DFT results

r²SCAN gives interstitial vanadium diffusion in hexagonal titanium diboride [No. 191] (remark: not checked against measurements; may not be converged with the cell's size) a solution energy at the highest saddle point, relative to bulk V of 10.74 eV.
r²SCAN gives interstitial Pd (Pd(i)) diffusion in tetragonal moly disilicide [No. 139] (remark: not checked against measurements; may not be converged with the cell's size) a solution energy at the highest saddle point, relative to bulk Pd of 7.13 eV.